Relaxed structures from a DFT study of a Ge dangling bond (backed by three Ge) near the interface of SiO2 on Ge(001)

They can include metastable forms and reference structures, such as a clean host or a free molecule. Learned potentials proposed many of the starting structures, and made any amorphous part.

A periodic cell (Ge96H3O71Si30, charge +1), relaxed in HSE06:
200
Lattice="11.3532 0 0 0 11.3532 0 -0.0758 -0.4005 28.642" pbc="T T T"
O 11.348 5.663 0.364
O 5.593 11.234 0.375
Ge 9.823 10.134 0.6
Ge 6.926 6.876 0.79
Ge 10.242 4.382 0.869
Ge 6.68 1.096 1.033
Ge 4.502 10.028 1.046
Ge 1.908 1.764 1.118
Ge 1.078 6.836 1.09
Ge 3.551 3.639 1.377
Ge 11.14 8.603 2.145
Ge 8.428 5.484 2.151
Ge 0.004 2.736 2.285
Ge 5.68 8.35 2.323
Ge 8.441 11.274 2.261
Ge 5.513 2.714 2.434
Ge 2.7 5.626 2.437
Ge 2.847 11.252 2.377
Ge 9.831 7.018 3.573
Ge 9.887 1.316 3.669
Ge 7.062 4.136 3.691
Ge 1.321 9.817 3.657
Ge 7.13 9.769 3.721
Ge 1.375 4.061 3.842
Ge 4.238 6.984 3.756
Ge 4.207 1.225 3.906
Ge 8.475 2.716 5.112
Ge 5.654 5.54 5.14
Ge 11.27 5.625 5.082
Ge 2.751 8.407 5.106
Ge 8.505 8.351 5.141
Ge 11.297 11.238 5.106
Ge 5.703 11.163 5.188
Ge 2.8 2.676 5.264
Ge 9.88 4.167 6.519
Ge 1.356 6.984 6.548
Ge 9.903 9.8 6.546
Ge 1.331 1.268 6.596
Ge 7.084 1.29 6.568
Ge 4.238 4.137 6.591
Ge 7.054 6.969 6.558
Ge 4.189 9.789 6.554
Ge 5.648 2.7 7.991
Ge 11.284 2.742 7.953
Ge 2.784 5.555 7.966
Ge 8.467 5.555 7.976
Ge 5.611 8.37 7.957
Ge 11.304 8.397 7.992
Ge 2.776 11.21 7.981
Ge 8.483 11.212 7.971
Ge 4.206 1.272 9.391
Ge 9.887 1.308 9.363
Ge 1.37 4.126 9.391
Ge 7.065 4.127 9.404
Ge 4.207 6.963 9.388
Ge 9.878 6.967 9.412
Ge 1.366 9.811 9.418
Ge 7.026 9.795 9.369
Ge 11.291 -0.081 10.798
Ge 2.783 2.684 10.807
Ge 8.474 2.685 10.799
Ge 5.624 5.541 10.802
Ge 11.31 5.54 10.816
Ge 2.805 8.39 10.797
Ge 8.432 8.398 10.808
Ge 5.615 11.196 10.805
Ge 7.052 1.254 12.2
Ge 4.222 4.092 12.21
Ge 9.905 4.076 12.218
Ge 1.391 6.987 12.198
Ge 7.01 6.978 12.239
Ge 9.828 9.88 12.187
Ge 1.361 1.288 12.267
Ge 4.195 9.795 12.254
Ge 11.303 8.492 13.505
Ge 5.652 2.646 13.612
Ge 2.809 5.53 13.587
Ge 8.455 5.505 13.559
Ge 2.749 -0.17 13.684
Ge 8.41 -0.122 13.707
Ge 11.297 2.685 13.717
Ge 5.577 8.377 13.705
Ge 9.925 6.985 14.808
Ge 4.183 1.268 15.044
Ge 7.084 4.07 14.998
Ge 1.345 4.214 15.063
Ge 4.139 6.947 15.105
Ge 1.338 9.756 15.121
Ge 9.851 1.268 15.163
Ge 6.975 9.79 15.151
Ge 0.376 6.173 16.208
Ge 3.042 3.002 16.308
Ge 5.487 5.304 16.336
Ge 8.693 8.451 16.268
Ge 8.796 3.065 16.426
Ge 2.233 7.845 16.353
Ge 5.535 -0.106 16.543
Ge 11.006 10.907 16.516
H 9.883 4.132 16.567
O 9.946 9.54 16.817
O 4.229 4.187 16.867
O 6.622 1.009 17.368
O 2.433 2.339 17.836
O 6.441 5.694 17.783
O 10.864 6.03 17.758
O 8.266 7.628 17.755
H 2.533 8.173 17.813
O 4.598 10.438 17.829
O 8.367 2.721 18.112
O 5.717 8.112 18.125
O 11.271 -0.013 18.215
Si 6.931 7.083 18.458
Si 7.045 1.947 18.619
O 1.25 4.493 18.757
Si 5.165 9.391 18.937
O 5.886 2.982 19.008
Si 2.221 3.271 19.137
Si 0.139 5.579 19.175
O 8.942 10.564 19.352
Si 10.543 10.735 19.537
O 3.575 3.95 19.653
O 6.387 10.016 19.758
O 0.808 6.872 19.883
O 11.075 9.257 19.898
O 7.299 1.103 19.962
O 4.044 8.874 19.959
O 10.385 4.909 20.122
O 7.257 7.016 20.059
Si 5.072 3.743 20.151
Si 7.63 10.904 20.219
O 1.641 2.398 20.364
O 5.608 5.208 20.48
O 10.836 0.383 20.768
Si 0.5 8.184 20.776
O 9.546 2.635 21.228
Si 6.883 5.881 21.162
Si 9.571 4.246 21.337
O 8.072 4.807 21.296
O 1.862 8.876 21.314
Si 3.4 8.398 21.353
O 3.37 6.777 21.499
O 5.09 2.973 21.574
O 1.687 4.543 21.845
O 7.86 10.649 21.789
Si 10.439 1.455 21.898
Si 1.626 2.898 21.907
O 11.063 7.677 22.104
Si 2.668 5.691 22.484
O 0.362 2.173 22.573
O 4.198 9.095 22.577
O 10.296 4.612 22.743
O 6.481 6.388 22.659
O 2.877 2.433 22.798
Si 4.246 3.278 22.922
O 9.67 0.676 23.091
Si 8.186 0.063 23.17
O 3.868 4.839 23.171
O 7.181 1.3 23.419
O 1.755 6.568 23.494
O 4.857 0.16 23.552
Si 0.358 7.397 23.565
Si 4.349 10.023 23.89
Si 5.793 1.283 24.231
O 5.109 2.737 24.153
Si 9.897 5.159 24.2
O 8.311 5.355 24.171
Si 7.037 6.316 24.185
O 0.615 8.834 24.247
O 7.971 10.357 24.37
O 10.671 6.551 24.459
O 7.504 7.798 24.583
O 2.901 10.195 24.567
O 5.478 9.408 24.888
Si 7.073 9.249 25.118
Si 1.638 9.509 25.274
O 10.194 4.151 25.435
O 6.103 5.717 25.395
O 6.059 1.02 25.815
O 8.246 2.464 26.075
O 2.235 8.345 26.23
O 0.816 10.589 26.171
Si 9.161 3.699 26.592
H 9.615 7.909 26.618
O 7.479 9.3 26.7
Si 6.831 2.071 26.768
Si 6.493 4.981 26.801
O 5.954 3.448 26.898
O 8.122 4.914 26.965
Si 8.625 8.511 27.533
Si 2.445 8.357 27.817
Si 0.822 10.86 27.762
O 9.901 3.233 27.946
O 1.688 0.844 28.066
O 5.906 5.764 28.106
O 7.176 1.484 28.221
O 3.946 8.764 28.225
O 2.036 6.918 28.392
O 10.763 -0.318 28.527
O 1.475 9.519 28.451
O 8.039 7.449 28.582

A periodic cell (Ge192H7O142Si60, charge +1), relaxed in HSE06:
401
Lattice="11.3532 11.3532 0 -11.3532 11.3532 0 -0.0758 -0.4005 28.642" pbc="T T T"
O -0.008 5.678 0.364
O -5.75 11.217 0.368
O 5.634 11.215 0.362
O -0.026 17.044 0.363
Ge -1.52 10.129 0.601
Ge 9.842 10.103 0.617
Ge -4.42 6.868 0.79
Ge -4.43 18.224 0.8
Ge -1.098 4.384 0.867
Ge -1.079 15.725 0.878
Ge -6.846 10.012 1.033
Ge 4.506 10.05 1.042
Ge -4.656 12.424 1.03
Ge 6.693 12.462 1.026
Ge 3.66 15.043 1.031
Ge 1.091 6.832 1.101
Ge -9.444 13.104 1.119
Ge 2.005 13.204 1.085
Ge 1.139 18.131 1.122
Ge 3.573 3.614 1.38
Ge -2.91 16.833 2.147
Ge -0.186 19.915 2.139
Ge -2.926 5.471 2.157
Ge -0.206 8.606 2.153
Ge 0.004 2.725 2.289
Ge -5.703 8.314 2.323
Ge 5.666 8.353 2.316
Ge -2.901 11.254 2.27
Ge 8.442 11.259 2.25
Ge 0.06 14.086 2.29
Ge 2.717 5.595 2.435
Ge -8.511 11.231 2.37
Ge 2.851 11.297 2.358
Ge -5.812 14.06 2.421
Ge 5.465 14.076 2.355
Ge 2.718 16.813 2.412
Ge -1.541 7.028 3.568
Ge 1.331 9.849 3.637
Ge -1.455 12.683 3.65
Ge -1.539 18.379 3.579
Ge 4.23 6.99 3.75
Ge -4.25 9.754 3.708
Ge 7.107 9.78 3.718
Ge 9.873 12.659 3.662
Ge -4.287 15.497 3.686
Ge 7.022 15.461 3.651
Ge 4.181 18.283 3.714
Ge 1.309 21.161 3.654
Ge 1.351 4.07 3.846
Ge -7.163 12.591 3.884
Ge 4.22 12.626 3.87
Ge 1.325 15.471 3.87
Ge -0.107 5.636 5.079
Ge -2.87 8.354 5.144
Ge 2.74 8.421 5.095
Ge -0.058 11.249 5.101
Ge 11.29 11.239 5.103
Ge -2.88 14.067 5.108
Ge 8.45 14.069 5.094
Ge -5.71 16.894 5.134
Ge 5.634 16.886 5.115
Ge -0.132 16.976 5.104
Ge -2.872 19.716 5.14
Ge 2.739 19.736 5.087
Ge -5.666 11.165 5.173
Ge 5.673 11.187 5.17
Ge 2.774 14.05 5.233
Ge -8.569 14.037 5.256
Ge -1.495 4.165 6.503
Ge -4.318 6.954 6.54
Ge 1.343 6.993 6.535
Ge -7.18 9.779 6.53
Ge -1.455 9.804 6.53
Ge 4.185 9.798 6.541
Ge -1.505 15.529 6.533
Ge 1.329 18.337 6.543
Ge -1.46 21.155 6.539
Ge 1.325 1.267 6.59
Ge 7.043 6.968 6.554
Ge -4.279 12.638 6.553
Ge 1.336 12.633 6.583
Ge 7.071 12.639 6.558
Ge -7.125 15.49 6.582
Ge 4.221 15.486 6.575
Ge -0.082 2.744 7.942
Ge -5.75 8.365 7.944
Ge 5.599 8.371 7.949
Ge -0.078 14.096 7.945
Ge -2.901 5.552 7.971
Ge 2.772 5.559 7.957
Ge -0.06 8.4 7.987
Ge -8.584 11.201 7.972
Ge -2.877 11.211 7.964
Ge 2.766 11.212 7.975
Ge 8.473 11.213 7.966
Ge -5.715 14.05 7.984
Ge 5.635 14.054 7.982
Ge -2.913 16.905 7.989
Ge 2.771 16.909 7.955
Ge -0.06 19.752 7.993
Ge 1.358 4.127 9.377
Ge -1.488 6.969 9.401
Ge 4.196 6.965 9.379
Ge -4.338 9.793 9.354
Ge 1.356 9.816 9.412
Ge 7.014 9.796 9.36
Ge -7.16 12.622 9.381
Ge 4.196 12.627 9.385
Ge -1.475 12.665 9.354
Ge 9.875 12.664 9.356
Ge -4.312 15.478 9.409
Ge 1.36 15.48 9.38
Ge 7.05 15.478 9.398
Ge -1.491 18.324 9.409
Ge 4.193 18.317 9.376
Ge 1.353 21.167 9.417
Ge -0.075 -0.077 10.8
Ge 2.771 2.686 10.803
Ge -0.051 5.543 10.808
Ge 5.603 5.54 10.808
Ge -8.559 8.389 10.795
Ge -2.934 8.399 10.803
Ge 2.794 8.39 10.793
Ge 8.417 8.401 10.808
Ge -5.747 11.194 10.8
Ge 5.606 11.197 10.804
Ge -0.076 11.274 10.797
Ge -2.888 14.039 10.799
Ge 2.773 14.041 10.805
Ge 8.465 14.041 10.799
Ge -0.052 16.895 10.809
Ge 5.61 16.896 10.8
Ge -1.455 4.08 12.213
Ge 4.207 4.091 12.21
Ge -4.357 6.982 12.235
Ge 1.384 6.984 12.191
Ge 6.995 6.981 12.237
Ge -7.168 9.796 12.247
Ge 4.185 9.795 12.25
Ge -1.539 9.881 12.181
Ge 9.813 9.884 12.185
Ge -4.308 12.603 12.193
Ge 7.046 12.606 12.196
Ge -1.456 15.433 12.213
Ge 4.211 15.447 12.208
Ge 1.38 18.336 12.193
Ge 1.349 1.294 12.265
Ge 1.351 12.644 12.261
Ge -0.062 8.488 13.498
Ge -0.065 19.84 13.501
Ge -2.91 5.505 13.556
Ge 2.797 5.53 13.59
Ge -5.712 13.993 13.609
Ge 5.642 13.995 13.612
Ge -2.912 16.857 13.56
Ge 2.797 16.881 13.589
Ge -0.069 2.687 13.721
Ge -5.787 8.382 13.704
Ge 5.568 8.381 13.707
Ge -8.61 11.189 13.684
Ge -2.955 11.229 13.708
Ge 2.742 11.188 13.684
Ge 8.401 11.235 13.713
Ge -0.069 14.037 13.715
Ge -1.433 6.979 14.804
Ge -1.439 18.334 14.811
Ge -4.276 4.066 14.994
Ge -7.177 12.624 15.047
Ge 4.174 12.621 15.048
Ge -4.279 15.416 14.995
Ge 1.33 4.218 15.064
Ge 4.133 6.947 15.103
Ge -4.385 9.787 15.148
Ge 1.331 9.752 15.111
Ge 6.97 9.788 15.149
Ge 1.327 15.567 15.064
Ge 4.129 18.303 15.098
Ge 1.332 21.105 15.109
Ge -1.509 1.271 15.169
Ge -1.509 12.619 15.157
Ge 0.369 6.177 16.209
Ge 0.365 17.527 16.211
Ge 3.037 3.011 16.308
Ge 5.481 5.301 16.34
Ge 2.232 7.851 16.349
Ge -2.661 8.45 16.262
Ge 3.032 14.357 16.31
Ge 5.478 16.657 16.33
Ge 2.228 19.203 16.35
Ge -2.662 19.809 16.273
Ge -2.567 3.069 16.43
Ge -2.561 14.416 16.419
Ge -0.354 10.902 16.514
Ge 11.008 10.904 16.517
Ge 5.534 11.247 16.543
Ge -5.819 11.251 16.544
H -1.478 4.137 16.575
H -1.473 15.485 16.554
O -1.439 9.56 16.838
O -1.431 20.916 16.836
O 4.228 4.184 16.886
O 4.226 15.536 16.864
O -4.728 12.362 17.372
O 6.626 12.358 17.369
O -3.091 7.613 17.741
O 2.424 2.344 17.835
O -4.933 5.692 17.786
O -0.486 6.04 17.765
H 2.528 8.184 17.81
O -6.751 10.446 17.837
O 4.604 10.439 17.837
O 2.433 13.698 17.846
O -4.907 17.045 17.781
O -0.496 17.389 17.764
O -3.099 18.998 17.765
H 2.528 19.537 17.809
O -3.004 2.737 18.117
O -5.634 8.118 18.124
O 5.696 8.095 18.141
O -2.976 14.073 18.109
O -0.053 -0.021 18.215
O -0.081 11.34 18.212
Si -4.426 7.079 18.45
Si 6.925 7.081 18.464
Si -4.299 13.3 18.619
Si 7.033 13.301 18.62
O 1.288 4.527 18.745
O 1.213 15.823 18.778
Si -6.183 9.395 18.939
Si 5.173 9.393 18.942
O -5.454 14.34 19.009
O 5.857 14.321 19.003
Si 2.221 3.277 19.134
Si 2.222 14.63 19.146
Si 0.158 5.589 19.173
Si 0.125 16.935 19.182
O 8.964 10.599 19.346
O -2.405 10.565 19.363
Si -0.804 10.74 19.537
Si 10.565 10.742 19.538
O 3.567 15.351 19.632
O 3.58 3.915 19.682
O 6.421 10.007 19.734
O -4.96 10.017 19.76
O 0.818 6.883 19.887
O -0.27 9.265 19.903
O 0.812 18.223 19.883
O -0.281 20.608 19.901
O -4.091 7.011 20.049
O -7.302 8.879 19.963
O 4.062 8.906 19.988
O -4.047 12.458 19.964
O 7.291 12.46 19.965
O -0.937 4.894 20.115
Si 5.055 15.099 20.142
O -0.996 16.292 20.131
O -4.092 18.365 20.064
Si -3.719 10.907 20.225
Si 7.646 10.912 20.211
Si -6.266 15.092 20.158
O 1.599 2.422 20.353
O 1.688 13.744 20.386
O 5.626 16.545 20.487
O -5.754 16.569 20.474
O -0.485 0.382 20.773
Si 0.51 8.194 20.781
O -0.509 11.746 20.765
Si 0.503 19.536 20.776
O -1.788 2.63 21.23
Si -4.451 5.874 21.154
O -1.803 13.995 21.218
Si -4.479 17.234 21.168
Si -1.758 4.243 21.331
O -3.256 4.808 21.283
O 1.871 8.886 21.32
Si -1.794 15.606 21.343
O -3.3 16.149 21.308
O 1.865 20.23 21.309
Si -7.95 8.399 21.354
Si 3.409 8.41 21.37
O 3.383 6.787 21.5
O 3.375 18.131 21.494
O -6.218 14.335 21.587
O 5.041 14.314 21.557
O 1.694 4.556 21.848
O 7.878 10.644 21.777
O -3.497 10.653 21.796
O 1.693 15.898 21.85
Si -0.893 1.452 21.902
Si 1.627 2.911 21.899
Si -0.914 12.816 21.893
Si 1.634 14.254 21.925
O -0.278 7.684 22.108
O -0.285 19.027 22.103
Si 2.681 5.699 22.485
Si 2.675 17.048 22.485
O 0.377 2.176 22.584
O -4.848 6.389 22.647
O -7.156 9.092 22.582
O 4.194 9.097 22.607
O 0.359 13.534 22.571
O -1.03 4.617 22.732
O 6.471 6.388 22.663
O -1.065 15.966 22.747
O -8.457 13.786 22.756
O 2.865 13.798 22.849
Si -7.093 14.632 22.916
Si 4.243 14.634 22.929
O -1.686 12.041 23.085
O 9.685 12.022 23.087
O 3.878 4.838 23.166
Si -3.169 11.426 23.173
Si 8.198 11.413 23.159
O 3.878 16.2 23.171
O -4.177 12.661 23.419
O 7.192 12.653 23.387
O 1.775 6.58 23.496
O 1.763 17.927 23.492
Si 0.377 7.41 23.569
O -6.491 11.506 23.56
O 4.863 11.523 23.551
Si 0.364 18.753 23.565
Si -6.997 10.014 23.899
Si 4.35 10.038 23.911
O 5.137 14.099 24.138
Si -1.426 5.162 24.191
O -3.011 5.362 24.152
Si -4.283 6.325 24.17
O 0.631 8.849 24.242
Si -5.562 12.634 24.238
Si 5.814 12.642 24.216
O -6.258 14.082 24.162
Si -1.456 16.518 24.205
O -3.04 16.726 24.17
Si -4.321 17.676 24.19
O 0.622 20.194 24.236
O -3.376 10.373 24.377
O 7.974 10.361 24.36
O -0.657 6.555 24.458
O -0.672 17.905 24.459
O -3.816 7.812 24.552
O 7.49 7.809 24.578
O -8.442 10.184 24.582
O 2.904 10.219 24.591
O -5.86 9.395 24.883
O 5.482 9.43 24.908
Si -4.263 9.248 25.115
Si 7.078 9.261 25.126
Si -9.714 9.503 25.28
Si 1.637 9.525 25.288
O -1.12 4.148 25.417
O -5.214 5.732 25.38
O -1.16 15.507 25.435
O -5.251 17.07 25.398
O -5.288 12.37 25.819
O 6.1 12.375 25.793
O -3.1 13.817 26.077
O 8.301 13.807 26.059
O 2.228 8.353 26.237
O -10.538 10.584 26.172
O 0.801 10.594 26.181
O 2.22 19.681 26.229
Si -2.149 3.695 26.579
H -1.742 7.882 26.624
Si -2.188 15.053 26.599
H -1.749 19.239 26.62
O -3.863 9.286 26.695
O 7.5 9.313 26.698
Si -4.811 4.985 26.777
Si -4.514 13.422 26.772
Si 6.881 13.419 26.75
O 6.017 14.804 26.847
Si -4.859 16.332 26.805
O -3.182 4.92 26.937
O -5.393 14.797 26.896
O -3.23 16.268 26.961
Si -2.717 8.505 27.541
Si 8.633 8.508 27.541
Si 2.441 8.371 27.826
Si -10.534 10.852 27.766
Si 0.816 10.877 27.775
Si 2.443 19.697 27.817
O -1.415 3.237 27.938
O -1.448 14.59 27.95
O -5.404 5.765 28.077
O 5.905 5.756 28.11
O -9.677 12.197 28.064
O 1.673 12.214 28.058
O -7.407 8.771 28.2
O 3.943 8.785 28.219
O -4.173 12.828 28.221
O 7.208 12.826 28.2
H 3.933 15 28.236
O 2.038 6.93 28.401
O -9.875 9.513 28.448
O 2.047 18.263 28.398
O 1.468 9.531 28.457
O -0.603 11.041 28.528
O 10.762 11.017 28.531
O -3.31 7.469 28.61
O -3.337 18.81 28.582
